First-principles data

GFN1-xTB (tight binding) gives P substituting for Si (site 7 of 10) in SnGe3Si10 [R3m] (1 in 30) a density of states within about 0.4 eV of the Fermi level of 0.173 states/eV per atom.
PBEsol gives Ca1 La13 Zr2 [Amm2] (two dopants in close proximity) a density of states within about 0.4 eV of the Fermi level of 1.488 states/eV per atom.
r2SCAN predicts that a neutral nickel-site vacancy in Mg11 Ni1 Sr1 [C2/m] (supercell of 52 atoms) has a density of states within about 0.4 eV of the Fermi level of 0.509 states/eV per atom.
HSE06 predicts that arsenic incorporated on the germanium sublattice in Ge1 Si3 W2 [P21/m] (site fraction 1/4) has a density of states within about 0.4 eV of the Fermi level of 0.145 states/eV per atom.
HSEsol gives gold incorporated on the copper sublattice (next to 5 In and 9 Ni) in Cu3 In4 Ni5 [P3m1] (site fraction 1/9) a density of states within about 0.4 eV of the Fermi level of 0.367 states/eV per atom.
vdW-DF-cx predicts that Ca1 Cu2 Mg2 [I4/mmm] has a density of states within about 0.4 eV of the Fermi level of 0.467 states/eV per atom.
HSE06 gives gallium incorporated on the silicon sublattice (5-fold site) in Pd4 Si3 Sr2 Zn1 [P-4m2] (dopant: Ga, 16.7%) a density of states within about 0.4 eV of the Fermi level of 0.384 states/eV per atom.
r2SCAN+rVV10 gives a neutral Hg vacancy in HgSb2 [P-3m1] (27-atom cell) (remark: doubtful) a density of states within about 0.4 eV of the Fermi level of 0.291 states/eV per atom.
HSE06 gives a neutral zirconium-site vacancy (site 1 of 2) in C4 Nb1 Zr3 [Cmmm] (supercell of 32 atoms) a density of states within about 0.4 eV of the Fermi level of 0.163 states/eV per atom.
PBEsol gives nickel incorporated on the cobalt sublattice (14-fold site) in Al6 Co5 [C2/m] (site fraction 1/15) a density of states within about 0.4 eV of the Fermi level of 0.465 states/eV per atom.
HSE06 predicts that molybdenum incorporated on the zirconium sublattice (13-fold site) in Co2 Si4 Zr3 [C2/m] (site fraction 1/9) has a density of states within about 0.4 eV of the Fermi level of 0.393 states/eV per atom.
vdW-DF-cx predicts that a neutral Al vacancy (site 1 of 3) in NbRu5NiAl5 [I-4m2] (24-atom cell) has a density of states within about 0.4 eV of the Fermi level of 0.670 states/eV per atom.